{"formula": "gas-phase ion-pair formation e⁻ + CF3CF=CH2 → CF3CFCH⁺ (rearranged) + H⁻ + e⁻", "case": "parent molecule: 2,3,3,3-tetrafluoropropene", "xc": "B2GP-PLYP-D3(BJ)//ωB97X-D3(BJ)", "remark": "not checked against measurements", "thermochemical threshold at 0 K [eV]": 12.14}
{"formula": "substitutional N at the O site in a-InGaZnO with In:Ga:Zn = 3:2:1", "case": "charge state -1, nitride ion, bond lengths N–Ga 1.89 Å and N–In 2.08, 2.13 and 2.13 Å", "xc": "r2SCAN meta-GGA", "remark": "a learned potential made the glass", "highest harmonic LVM wavenumber of the defect in a rigid host [1/cm]": 735, "QTAIM charge of that N atom [e]": -1.55}
{"formula": "AlN (aluminum nitride)", "sg": "P63mc", "case": "Te_N at the (11-20) prismatic stacking fault, R = 1/2[1-101], q = +1", "xc": "r2SCAN meta-GGA", "remark": "not checked against measurements", "E_seg at the site nearest the fault plane, negative for binding [eV]": -1.172}
{"formula": "the reaction Mo((CH3)3CN)2(N(CH3)2)2* → Mo((CH3)3CN)2(CH3NCH2)(N(CH3)2)* + H* on Mo(110) precovered with 4.6 NH per nm²", "case": "1.75 nm² cell", "xc": "RPBE//rev-vdW-DF2", "transition-state energy relative to the gas-phase reactant [eV]": 1.50, "E_TS(covered) − E_TS(clean), both relative to the gas phase [eV]": 1.45}
{"formula": "surface reaction CH3C(C)NCHC_ads → CH2C(C)NCHC_ads + H_ads on single-crystal Ni(111)", "xc": "optB88-vdW//rev-vdW-DF2", "remark": "the same calculation in rev-vdW-DF2 missed its lab check", "transition-state energy relative to the adsorbed reactant [eV]": 1.37}
{"formula": "zinc-blende aluminum arsenide", "case": "substitutional sulfur on the arsenic site (S(As)), defects of charge +1, ignoring scattering from mobile carriers", "xc": "HSE06 (partly with r2SCAN force constants) + T-matrix and Boltzmann transport", "remark": "the same calculation in r2SCAN missed its lab check on dopants that give free carriers; the defect's scattering is probably a little low", "lattice thermal conductivity at 300 K for a defect concentration of 1 × 10¹⁷ cm⁻³ [W/(m·K)]": 100, "lattice thermal conductivity κ_L (300 K, 1e18 defects/cm³) [W/(m·K)]": 99.0, "κ_lat(300 K) at a defect concentration of 1×10¹⁹ cm⁻³ [W/(m·K)]": 91.2, "lattice contribution to the thermal conductivity at 300 K with 1 × 10²⁰ defects per cm³ [W/(m·K)]": 61.8, "phonon thermal conductivity at 300 K and a defect density of 1 × 10²¹ cm⁻³ [W/(m·K)]": 26.9}
{"formula": "amorphous InGaZnO4 with 6.9 OH/nm²", "case": "reaction O-H* + SiMe3(NMe2) → O-SiMe3* + HNMe2 (first ligand exchange), 1.16 nm² surface cell", "xc": "r2SCAN+rVV10", "remark": "not checked against measurements; one patch of a glass that a learned potential made", "binding energy before reaction (negative if bound) [eV]": -1.02, "ΔE_rxn from the separated reactants to the separated products [eV]": -0.94, "reaction energy at the most stable site found, from separated reactants to separated products [eV]": -1.07, "energy of reaction from isolated reactants to adsorbed products, before any product desorbs [eV]": -1.50, "product desorption energy [eV]": 0.56}
{"formula": "SbMe3 adsorbed on α-cristobalite SiO2(101) with 4.9 single silanols per nm²", "case": "coverage 0.61 per nm², intact", "xc": "HSE06-D3//r2SCAN+rVV10", "remark": "the same calculation in r2SCAN+rVV10 missed its lab check", "adsorption energy, negative when adsorption is favourable [eV]": -0.62}